Computed values

With hybrid DFT (HSE06), we obtain for the neutral As self-interstitial in Ga3AlP2As2 (Amm2, orthorhombic) (simulation box of 32 atoms) a calculated largest Eg near the Fermi energy of 0.804 eV, a calculated energy gap between occupied and unoccupied states of 0.446 eV, a net magnetic moment of the simulation cell (spin only) of 1 Bohr magnetons and a highest spin magnetic moment among all atomic sites of 0.188 Bohr magnetons. Calculations on thallium indium scandium oxide (TlInSc2O4) (Cm, monoclinic) with SevenNet-l3i5+D3(BJ) (machine-learned potential) yield an average volume per atom of 17.7 Å3/atom. Calculations on C40 TiSi2 (P6_222, hexagonal) with DFT (LDA) yield an electronic DOS in a window of about ±0.4 eV centered on the Fermi energy of 0.434 states/eV per atom. With DFT (r2SCAN), we obtain for Pt substituting for Ge in hexagonal Mn3Ge (P63/mmc) (1 in 6) a lattice parameter along the a axis of 5.436 angstrom, a lattice parameter c of 4.369 angstrom, an average of the 12 shortest interatomic distances from the doping site of 2.741 angstrom and a ΔV_atom/V_atom of -0.510 %. Calculations on a neutral missing Ag atom in BaMgAg intermetallic (P4/nmm, tetragonal) (simulation box of 24 atoms) with HSE12s yield an electronic DOS in a window of about ±0.4 eV centered on the Fermi energy of 0.689 states/eV per atom. With DFT-PBEsol, we obtain for the (0001) Co surface (R-3m, rhombohedral) (22.6 Å thick layer) a net spin moment of 1.68 μB per atom. Calculations on perovskite InCrO3 with hybrid DFT (HSE06) (remark: not the ground state) yield a net spin moment of 0.60 μB per atom. With PET-MAD-S 1.6 (machine-learned potential), we obtain for Hf2Ag5Au3 intermetallic (Amm2, orthorhombic) a highest phonon frequency at q = 0 for the cell used in the calculation of 162.6 cm-1 and a mixing energy relative to HfAu4 and HfAg4 in the I4/mmm structure of -5.272 meV/atom. Calculations on the (11-20) facet of strontium lanthanum copper arsenide (SrLaCu2As2) (P-3m1, trigonal) (4.2 Å thick layer) with SG4 yield an electronic DOS in a window of about ±0.2 eV centered on the Fermi energy of 0.928 states/eV per atom. Calculations on Y2Rh2Zn intermetallic (Immm, orthorhombic) with vdW-DF-cx yield a calculated band-gap energy of 0.00 eV. With hybrid DFT (HSE06), we obtain for a neutral missing As atom in ThAsS (P4/nmm, tetragonal) (simulation box of 24 atoms) (remark: doubtful) an electronic DOS in a window of about ±0.4 eV centered on the Fermi energy of 0.311 states/eV per atom. With DFT (r2SCAN), we obtain for Si at the Sn position in CaLa2CSn (P2/m, monoclinic) (1/6 substitution) a lattice parameter along the a axis of 5.028 angstrom, a lattice parameter b of 5.193 angstrom, a lattice parameter c of 5.201 angstrom, an average of the 12 shortest interatomic distances from the doping site of 3.619 angstrom and a ΔV_atom/V_atom of -0.903 %. With DFT (r2SCAN), we obtain for a neutral missing P atom (site 2 of 2) in In3Ga5P2As6 (P1, triclinic) (simulation box of 32 atoms) a mean outward displacement of first-shell atoms from the defect site of -0.128 angstrom and a maximum displacement of a host atom from its unrelaxed position of 0.911 angstrom. Calculations on a 2D sheet of SnSb3Te6 (Cm, monoclinic) (1 layer thick) with DFT (LDA) yield an electronic DOS in a window of about ±0.2 eV centered on the Fermi energy of 0.391 states/eV per atom. Calculations on Zr3In intermetallic (P6_3/mmc, hexagonal) with DFT (LDA) (remark: doubtful: it includes the strain energy of another functional's geometry) yield a ΔHf of -0.26 eV per atom. Calculations on Mg3ZnCd6S2Te8 (P1, triclinic) with hybrid DFT (HSE06) (remark: doubtful: it includes the strain energy of another functional's geometry) yield a mixing energy relative to Mg2Cd3STe4 and Zn2Cd3STe4 in the Imm2 structure of 0.955 meV/atom. Calculations on Fe5Ni4Ir2Ga intermetallic (P1, triclinic) with PET-OMat-S (machine-learned potential) yield a bulk modulus of 175 GPa. Calculations on Y2S2Te (Immm, orthorhombic) with DFT (r2SCAN) yield a bulk modulus of 51 GPa. With DFT (r2SCAN), we obtain for the (001) surface of CdHfF6 (Fm-3m) (12.6 Å film) a calculated lowest direct bandgap of 6.119 eV. With DFT (r2SCAN), we obtain for a (100) slab of Sc2Au2Zn3 intermetallic (roughly 9 angstroms thick, using the ordered phase's crystallographic axes, outermost gold atoms replaced by silver) a vacuum work function of 3.59 eV. Calculations on a neutral missing Pt atom (14-fold site) in Sc4Pt3Ag intermetallic (R-3m, rhombohedral) (32-atom cell, chemical potentials of the pure elements) with DFT-PBEsol yield a ΔEf of 2.71 eV. With HISS, we obtain for a neutral Y vacancy in Y2Ni4ZnAs3 (P-4m2) (30-atom cell) an electronic DOS in a window of about ±0.4 eV centered on the Fermi energy of 0.362 states/eV per atom. Calculations on a (11-20) slab of barium silver silicide (BaAgSi) (roughly 11 angstroms thick, using the ordered phase's crystallographic axes, outermost silver atoms replaced by gold) with hybrid DFT (HSE06) yield an electronic DOS in a window of about ±0.2 eV centered on the Fermi energy of 0.649 states/eV per atom. Calculations on a neutral missing Zr atom (site 1 of 2) in zirconium tantalum tungsten carbide (Zr2TaWC4) (P2/m, monoclinic) (simulation box of 32 atoms) with DFT (r2SCAN) yield an electronic DOS in a window of about ±0.4 eV centered on the Fermi energy of 0.267 states/eV per atom. With DFT-PBEsol, we obtain for the (001) facet of barium phosphide (Ba5P4) (Cmce, orthorhombic) (16.7 Å thick layer) (remark: doubtful: this method may have relaxed the cell to another structure than the given one) a calculated band-gap energy of 0.86 eV. With HISS, we obtain for Zr at the Sc position in YScAl4 intermetallic (F-43m, cubic) (1/8 substitution) an electronic DOS in a window of about ±0.4 eV centered on the Fermi energy of 0.391 states/eV per atom. With DFT (r2SCAN), we obtain for Ga at the Al position in Co2NiAl intermetallic (P4/mmm, tetragonal) (1/8 substitution) an electronic DOS in a window of about ±0.4 eV centered on the Fermi energy of 0.710 states/eV per atom, a spin polarization near the Fermi level of -60.55 %, a net magnetic moment of the simulation cell (spin only) of 25.18 Bohr magnetons and a highest spin magnetic moment among all atomic sites of 1.700 Bohr magnetons. Calculations on neutral antisite Ge on the Pd sublattice in calcium palladium gallium germanide (Ca3PdGa3Ge2) (P31m, trigonal) (54-atom cell, chemical potentials of the pure elements) with r2SCAN+D3(BJ)-ATM (remark: doubtful: it includes the strain energy of another functional's geometry) yield a ΔEf of 0.84 eV. With DFT (r2SCAN), we obtain for the (10-10) facet of lithium carbide (LiC6) (P6/mmm, hexagonal) (7.5 Å thick layer) a surface formation energy of 3.98 J/m2. With DFT-PBEsol, we obtain for silver tin antimonide (AgSn2Sb) (R-3m, rhombohedral) an electronic DOS in a window of about ±0.4 eV centered on the Fermi energy of 0.450 states/eV per atom. Calculations on neutral antisite Ge on the Si sublattice (site 2 of 2) in SnSi3C2Ge2 (Fmm2, orthorhombic) (32-atom cell, chemical potentials of the pure elements) with PET-OMat-S (machine-learned potential) yield a ΔEf of 0.59 eV. Calculations on neutral antisite Zn on the La sublattice (3-fold site) in La2IrAgZn intermetallic (P-1, triclinic) (30-atom cell, chemical potentials of the pure elements) with rev-vdW-DF2 (remark: doubtful: it includes the strain energy of another functional's geometry) yield a ΔEf of 1.35 eV.